Computed values

r²SCAN+rVV10 run on amorphous SiO2 surface with 4.1 OH groups per nm², band of the Si-O stretch of O bonded to Hf and Si (mixed with the C-C stretch of CH3 bonded to C; the higher in wavenumber of 2 such; 2 modes per cell) at the reacting site after the step O-H* + (O)2Hf(NEtMe)2* → (O)3Hf(NEtMe)* + HNEtMe (earlier: Hf(NEtMe)4 binds at O-H and loses NEtMe as HNEtMe, then the grafted group loses NEtMe as HNEtMe to another O-H), 1.5 nm² cell (remark: such values missed their lab check in r2SCAN+rVV10; one small patch, and a learned potential made the glass; the product may have lower forms) finished: intensity-weighted ⟨ν̃_harm⟩ = 1080 cm-1
DFT-PBEsol run on otherwise H-passivated (110) surface of Si, band of the bend of SiH bonded to Ge and two Si (2 modes per cell) beside the reacting site before the step PH3(g) → PH2* + H* (at two bonded surface atoms (bare Ge and bare Ge)), 1.3 nm² cell finished: intensity-weighted ⟨ν̃_harm⟩ = 578 cm-1
rev-vdW-DF2 run on amorphous InGaZnO4 surface with 6.9 OH groups per nm², band of the O-H stretch of OH bonded to Ga and In (one mode per cell) at the reacting site after the step O-SiH2(NEt2)* + H2O → O-SiH2(OH)* + HNEt2 (earlier: SiH2(NEt2)2 binds at O-H and loses NEt2 as HNEt2), 1.2 nm² cell (remark: such values missed their lab check in r2SCAN+rVV10; one small patch, and a learned potential made the glass; the product may have lower forms) finished: harmonic vibrational frequency = 3670 cm-1
r²SCAN+rVV10 run on β-Si3N4(0001) (NH2: 6.0 nm⁻², NH: 6.0 nm⁻²), band of the rock of NH2 bonded to Si (mixed with the Si-N stretch of NH2 bonded to Si; the higher in wavenumber of 2 such; 4 modes per cell) at the reacting site after the step N-H* + MoF6 → N-MoF5* + HF, 1.5 nm² cell (remark: such values missed their lab check in r2SCAN+rVV10; other bonds also changed, which the equation doesn't show; the product may have lower forms) finished: intensity-weighted ⟨ν̃_harm⟩ = 897 cm-1
DFT-r2SCAN run on wurtzite GaN [#186], Al substituting for Ga neighboring Be in an interstitial position, charge +2, Cs symmetry, local vibrational mode: the 7th highest of 10 found about its light atoms, in a phonon gap (remark: its lab check passed, but had no case like this; further local modes may be missing) finished: harmonic frequency = 450 cm-1
r²SCAN+rVV10 run on hydroxyl-covered α-Al2O3(1-102) with terminal OH at 4.1/nm² and bridge-bonded OH at 4.1/nm², band of the antisymmetric Si-C stretch of CH3 bonded to Si (mixed with the rock of CH3 bonded to Si; one mode per cell) at the reacting site after the step O-H* + SiMe3(NMe2) → O-SiMe3* + HNMe2, 1.2 nm² cell (remark: such values missed their lab check in r2SCAN+rVV10; the product may have lower forms) finished: harmonic vibrational frequency = 687 cm-1
r²SCAN+rVV10 run on bare InAs(110) surface, band of the umbrella of CH3 bonded to Si (3 modes per cell) at the reacting site after the step SiMe3(NMe2) → SiMe3* + NMe2*, 1.6 nm² cell (remark: the product may have lower forms) finished: intensity-weighted ⟨ν̃_harm⟩ = 1243 cm-1, harmonic band position after H → D exchange = 983 cm-1
DFT-PBEsol run on bare Ru(0001), band of the Si-F stretch of F bonded to Si (the higher in wavenumber of 2 such; one mode per cell) at the reacting site before the step F* + SiF3* → SiF4 (earlier: SiF4 dissociates at its bond to F), 1.0 nm² cell (remark: such values missed their lab check in r2SCAN+rVV10) finished: harmonic vibrational frequency = 886 cm-1
r²SCAN+rVV10 run on hydroxylated m-HfO2(-111) with 2.3 terminal and 2.3 bridging OH groups per nm², band of the bend of OH bonded to two Hf (the higher in wavenumber of 2 such; one mode per cell) at the reacting site before the step O-H* + AlEt3 → O-AlEt2* + C2H6, 1.3 nm² cell (remark: such values missed their lab check in r2SCAN+rVV10) finished: harmonic vibrational frequency = 1088 cm-1, harmonic band position after H → D exchange = 789 cm-1
RPBE at r²SCAN's lattice run on wurtzite AlN, N interstitial neighboring a N interstitial, charge -2, Cs symmetry, local vibrational mode: the 2nd highest of 2, an asymmetric N-N-Al stretch finished: harmonic frequency = 1014 cm-1
PBEsol at r²SCAN's lattice run on cubic InP [#216], P antisite on the In site neighboring a P antisite on the In site, charge -2, C1 symmetry, local vibrational mode: the highest of 10 found about its light atoms, shared by the defect's P and P (remark: further local modes may be missing) finished: harmonic frequency calculated in the 64-atom host supercell with one k-point = 480 cm-1
HSE06 at r²SCAN's lattice run on B4 ZnO, Cu substituting for Zn neighboring N substituting for O, charge -1, C3v symmetry, local vibrational mode: the 2nd highest of 2, degenerate (remark: its lab check passed, but had no case like this; may lie within the host's longitudinal optical band) finished: harmonic frequency = 643 cm-1